{"compound": "β-Si3N4(0001) with surface Si-H and NH densities of 6.0 and 6.0 nm⁻²", "system": "etch step (*N)2(*NH)SiH + H2O(g) → (*N)2SiH(OH)···*NH2 (H2O adding across the Si-N back bond (to *NH)), periodic slab with a lateral area of 1.50 nm²", "method": "r2SCAN+rVV10", "remark": "this method missed its lab check on barriers", "barrier height ΔE‡ above the adsorbed pre-reaction complex [eV]": 1.55, "E(TS) − E(separated reactants) [eV]": 1.13, "backward barrier [eV]": 0.61, "effective barrier (largest energy rise from an earlier to a later state along the pathway) [eV]": 1.55}
{"compound": "amorphous Si2N2O", "system": "reaction Si-N + CH3OH → Si-OCH3 + H-N of one molecule with one Si-N bond, at one 1.69 Å bond picked as typical, with the attacked Si bonded to 1 O and 3 N, and the leaving N to 3 Si at angles of 90° and 156° to the bond", "method": "r2SCAN on r2SCAN+rVV10 geometries", "remark": "barely checked against measurements; a learned potential made the glass; other bonds change too; probably about 0.2 eV too low, to judge by coupled cluster on molecules; includes the molecule's move from another atom, where it may react more easily; the attacked bond doesn't fully break", "transition-state energy above the molecule's lowest state beside the bond [eV]": 1.73}
{"compound": "(11-20) surface of AlN, otherwise clean", "system": "reaction N2H4(g) + H* → N2H3* + H2(g) (exchange with a surface group; the molecule's H atom bonds to the surface group's H atom, and the rest of the molecule stays on the surface) at a surface Al atom, periodic cell with a 1.07 nm² cross section", "method": "RPBE//r2SCAN+rVV10", "remark": "not checked against measurements; the barrier may be largely the molecule's release from another site", "intrinsic activation energy (adsorbed state to transition state) [eV]": 1.16, "ΔE‡ relative to separated reactants [eV]": -0.30, "barrier for the reverse step from an intermediate [eV]": 0.52}
{"compound": "diamond(100)-(2×1), with one H on each dimer atom", "system": "etch step (*C)2(*CH)CH + H2O(g) → (*C)2CH(OH) + *CH2 (H2O breaking the C-C dimer bond), periodic slab with a lateral area of 1.01 nm²", "method": "HSE06-D3(BJ)//r2SCAN+rVV10 with a ωB97M-V cluster correction", "remark": "r2SCAN+rVV10 missed its lab check on barriers; the saddle may be that of another motion", "barrier height ΔE‡ above the adsorbed pre-reaction complex [eV]": 3.97, "E(TS) − E(separated reactants) [eV]": 3.85, "backward barrier [eV]": 2.17, "effective barrier (largest energy rise from an earlier to a later state along the pathway) [eV]": 3.97}
{"compound": "α-cristobalite SiO2(101) with 4.9 single silanols per nm²", "system": "reaction O-Zr(NEtMe)3* + H2 → O-ZrH(NEtMe)2* + HNEtMe (co-reactant's ligand exchange; following O-H* + Zr(NEtMe)4 → O-Zr(NEtMe)3* + HNEtMe; the grafted Zr is bonded to one O and one OH of the surface), 1.63 nm² cell", "method": "RPBE//r2SCAN+rVV10", "remark": "r2SCAN+rVV10 missed its lab check on barriers; a barrierless path may exist", "intrinsic activation energy (adsorbed state to transition state) [eV]": 1.01, "ΔE‡ relative to separated reactants [eV]": 1.03, "E_a,rev (from adsorbed products) [eV]": 0.96, "overall energy barrier including desorption (largest rise from any state to a subsequent one) [eV]": 1.03}
{"compound": "TiN(111), with a full layer of NH in the places of the next N", "system": "reaction N-H* + AlMe3 → N-AlMe2* + CH4 (first ligand exchange), 0.93 nm² cell", "method": "rev-vdW-DF2//r2SCAN+rVV10", "remark": "r2SCAN+rVV10 missed its lab check on barriers", "ΔE‡ (from the adsorbed state) [eV]": 0.64, "apparent activation energy (TS relative to the separated reactants) [eV]": -0.16, "activation energy of the reverse reaction starting from the adsorbed products [eV]": 1.78, "overall energy barrier including desorption (largest rise from any state to a later one) [eV]": 0.64}
{"compound": "amorphous WO3", "system": "reaction W-O + H2S → W-SH + H-O of one molecule with one W-O bond, at one 2.02 Å bond picked as typical, with the attacked W bonded to 5 O, and the leaving O to 2 W at an angle of 170° to the bond", "method": "rev-vdW-DF2 on r2SCAN+rVV10 geometries", "remark": "barely checked against measurements; a learned potential made the glass; other bonds change too; its cells are open ones, with large voids; probably about 0.2 eV too low, to judge by coupled cluster on molecules; the search is unsure in glasses with a metal; the attacked bond doesn't fully break", "transition-state energy above the molecule's lowest state beside the bond [eV]": 1.21}
{"compound": "a-SrTiO3", "system": "reaction Ti-O + H2 → Ti-H + H-O of one molecule with one Ti-O bond, attack on Ti with 5 O ligands, at one bond of length 1.98 Å selected for a low TS, leaving O attached to 3 Ti and 1 Sr at 96°, 107° and 156° relative to the bond", "method": "r2SCAN+rVV10", "remark": "barely checked against measurements; a learned potential made the glass; other bonds change too; probably about 0.2 eV too low, to judge by coupled cluster on molecules; the search is unsure in glasses with a metal; reducing the cations instead may be far more favourable; includes the molecule's move from another atom, where it may react more easily; the attacked bond doesn't fully break", "transition-state energy above the molecule's lowest state beside the bond [eV]": 0.43}
{"compound": "hydroxylated hexagonal La2O3(0001), with 10.0 OH per nm²", "system": "reaction O-H* + HfCp(NMe2)3 → O-Hf(C5H5)(NMe2)2* + HNMe2 (first ligand exchange), 1.20 nm² cell", "method": "r2SCAN+rVV10", "remark": "this method missed its lab check on barriers", "intrinsic activation energy (adsorbed state to transition state) [eV]": 0.30, "ΔE‡ relative to separated reactants [eV]": -1.15, "E_a,rev (from adsorbed products) [eV]": 0.81, "overall energy barrier including desorption (largest rise from any state to a subsequent one) [eV]": 0.30}
{"compound": "pristine Re(0001) surface", "system": "reaction WF6 → WF5* + F* (dissociative adsorption), 1.05 nm² slab cell", "method": "rev-vdW-DF2//r2SCAN+rVV10", "remark": "r2SCAN+rVV10 missed its lab check on barriers; a barrierless path may exist; a higher saddle may lie on the way; the saddle covers only a later part of the step", "activation energy from the start of the reaction path [eV]": 0.02, "apparent activation energy (TS relative to the separated reactants) [eV]": -0.63, "overall reaction barrier, maximum energy rise from any state to a subsequent state [eV]": 0.02}
{"compound": "OH- and H-capped Si0.5Ge0.5(100) (OH on the Si, H on the Ge of each dimer, on alternate sides of the row)", "system": "reaction O-H* + TiCl4 → O-TiCl3* + HCl (first ligand exchange), 1.22 nm² slab cell", "method": "HSE06-D3(BJ)//r2SCAN+rVV10", "remark": "r2SCAN+rVV10 missed its lab check on barriers; one random arrangement of the alloy", "ΔE‡ (from the adsorbed state) [eV]": 0.60, "apparent activation energy (TS relative to the separated reactants) [eV]": -0.39, "activation energy of the reverse reaction starting from the adsorbed products [eV]": 0.44, "overall energy barrier including desorption (largest rise from any state to a later one) [eV]": 0.60}
{"compound": "RuAl (110) surface, no adsorbates", "system": "etch step CF4(g) → CF3 (on 2 Ru) + F (on 1 Al and 1 Ru) (CF4 breaking its C-F bond), lateral cell area of 1.00 nm²", "method": "RPBE//r2SCAN+rVV10", "remark": "not checked against measurements; its electronic state is in doubt; r2SCAN+rVV10's magnetism here may be an artefact", "barrier height measured from the adsorbed state [eV]": 1.55, "energy of the transition state relative to the isolated reactants [eV]": 1.71, "barrier height for the reverse reaction [eV]": 2.02, "overall activation energy, taken as the largest climb from any state to a later one [eV]": 1.71}
{"compound": "3C-SiC(001)-2×1 with H on all other surface sites", "system": "reaction CH3* + H* → CH2* + H2(g) (elimination from an adsorbed fragment; the group's H leaves with the other site's H) at the two atoms of one dimer (Si-CH3 and Si-H), 1.52 nm² slab cell", "method": "RPBE//r2SCAN+rVV10", "remark": "not checked against measurements; a spin crossing wasn't calculated", "forward activation energy [eV]": 3.35, "activation energy of the reverse reaction starting from the adsorbed products [eV]": 0.18}
{"compound": "Si(100)-2×1 fully terminated by H–Si–Si–H dimers", "system": "reaction Si-H* + Mg(EtCp)2 → Si-Mg(EtCp)* + EtCpH (ligand exchange on a hydrogen-ended surface), periodic cell with a 1.18 nm² cross section", "method": "RPBE//r2SCAN+rVV10", "remark": "not checked against measurements", "intrinsic activation energy (adsorbed state to transition state) [eV]": 1.60, "ΔE‡ relative to separated reactants [eV]": 2.09, "E_a,rev (from adsorbed products) [eV]": 0.90, "overall energy barrier including desorption (largest rise from any state to a subsequent one) [eV]": 2.09}
{"compound": "(10-10) surface of GaN with one NH2 group on each outermost gallium atom and one hydrogen atom on each outermost nitrogen atom", "system": "reaction NH2* + HCOOH → O2CH* + NH3 (surface group's replacement), periodic cell with a 0.99 nm² cross section", "method": "HSE06-D3(BJ)//r2SCAN+rVV10", "remark": "not checked against measurements; a barrierless path may exist; a higher saddle may lie on the way; the saddle covers only a later part of the step", "activation barrier from the start of the path [eV]": 0.97, "ΔE‡ relative to separated reactants [eV]": -0.34}
{"compound": "clean InN(0001)-2×2 with In adatoms", "system": "reaction Ga(C2H5)3(g) → Ga(C2H5)2* + C2H5* (dissociative adsorption; Ga(C2H5)2 goes to the In adatom and C2H5 to the In rest atom) at an adatom and the nearest rest atom (bare In and bare In), 1.30 nm² cell", "method": "r2SCAN+rVV10", "remark": "this method missed its lab check on barriers; a barrierless path may exist; a lower path may exist", "ΔE‡ (from the adsorbed state) [eV]": 0.26, "apparent activation energy (TS relative to the separated reactants) [eV]": -1.22, "reverse activation barrier E_a(rev) [eV]": 0.27, "overall reaction barrier, maximum energy rise from any state to a subsequent state [eV]": 0.26}
{"compound": "germanium (100)-(2×1) surface passivated with one OH and one H per dimer, OH groups in a line on one side of the dimer row", "system": "reaction O-H* + Si2Cl6 → O-Si(SiCl3)Cl2* + HCl (first ligand exchange; SiCl3 = trichlorosilyl), 1.28 nm² slab cell", "method": "ωB97M-V//r2SCAN+rVV10", "remark": "r2SCAN+rVV10 missed its lab check on barriers; a barrierless path may exist; a lower path may exist", "ΔE‡ (from the adsorbed state) [eV]": 0.34, "apparent activation energy (TS relative to the separated reactants) [eV]": -0.55, "activation energy of the reverse reaction starting from the adsorbed products [eV]": 0.52, "overall energy barrier including desorption (largest rise from any state to a later one) [eV]": 0.34}
{"compound": "clean GaSb(110)", "system": "reaction Zn(CH3)2(g) → ZnCH3* + CH3* (dissociative adsorption; ZnCH3 goes to the Sb atom and CH3 to the Ga atom) at two bonded surface atoms (bare Ga and bare Sb), 1.58 nm² cell", "method": "HSE06-D3(BJ)//r2SCAN+rVV10", "remark": "r2SCAN+rVV10 missed its lab check on barriers", "ΔE‡ (from the adsorbed state) [eV]": 0.26, "apparent activation energy (TS relative to the separated reactants) [eV]": -0.58, "reverse activation barrier E_a(rev) [eV]": 0.84, "overall reaction barrier, maximum energy rise from any state to a subsequent state [eV]": 0.26}
{"compound": "hydroxylated monoclinic HfO2(-111), with 2.3 terminal OH and 2.3 bridging OH per nm²", "system": "reaction O-H* + WCl5 → O-WCl4* + HCl (first ligand exchange), 1.31 nm² cell", "method": "rev-vdW-DF2//r2SCAN+rVV10", "remark": "r2SCAN+rVV10 missed its lab check on barriers; a higher saddle may lie on the way; other bonds change too", "ΔE‡ (from the adsorbed state) [eV]": 1.46}
{"compound": "fluorinated In2O3(111) surface of the bixbyite phase at a F coverage of 3.4 nm⁻²", "system": "ligand transfer F* + HBr → Br* + HF, which hands Br to a top In atom (originally bonded to 3 O and 3 F), lateral cell area of 1.78 nm²", "method": "r2SCAN+rVV10", "remark": "this method missed its lab check on barriers; a barrierless path may exist; the reagent may bind far more strongly at the surface's O", "barrier height measured from the adsorbed state [eV]": 0.40}
{"compound": "a-GeO2", "system": "reaction Ge-O + CH3OH → Ge-OCH3 + H-O of one molecule with one Ge-O bond, at the bond with the lowest TS energy found", "method": "PBE0-D3(BJ) on r2SCAN+rVV10 geometries", "remark": "barely checked against measurements; a learned potential made the glass; probably about 0.2 eV too low, to judge by coupled cluster on molecules; the attacked bond doesn't fully break", "transition-state energy above the molecule's lowest state beside the bond [eV]": 0.54}
{"compound": "clean Ge(001)-2x1", "system": "reaction In (second layer) + Ge (top layer) → In (top layer) + Ge (second layer) (direct exchange between the top two layers; the two bonded atoms swap places directly, with no adatom or vacancy to help), 2.56 nm² slab cell", "method": "RPBE//r2SCAN+rVV10", "remark": "not checked against measurements; the reference surface relaxed to a lower form", "forward activation energy [eV]": 0.39}
{"compound": "rutile-phase TiO2(110) without adsorbates", "system": "reaction SiH3(NiPr2) → SiH3* + NiPr2* (dissociative adsorption), 1.15 nm² slab cell", "method": "rev-vdW-DF2//r2SCAN+rVV10", "remark": "r2SCAN+rVV10 missed its lab check on barriers; sensitive to the slab's thickness", "ΔE‡ (from the adsorbed state) [eV]": 1.02, "apparent activation energy (TS relative to the separated reactants) [eV]": 0.13, "reverse activation barrier E_a(rev) [eV]": 1.54, "overall reaction barrier, maximum energy rise from any state to a subsequent state [eV]": 1.02}
{"compound": "LiF surface with (100) orientation", "system": "ligand transfer F* + SiCl(CH3)3 → Cl* + SiF(CH3)3, which hands Cl to a top Li atom (originally bonded to 5 F), lateral cell area of 1.18 nm²", "method": "r2SCAN+rVV10", "remark": "this method missed its lab check on barriers", "barrier height measured from the adsorbed state [eV]": 1.35, "energy of the transition state relative to the isolated reactants [eV]": 0.98, "E_a,rev (from the adsorbed products) [eV]": 0.53}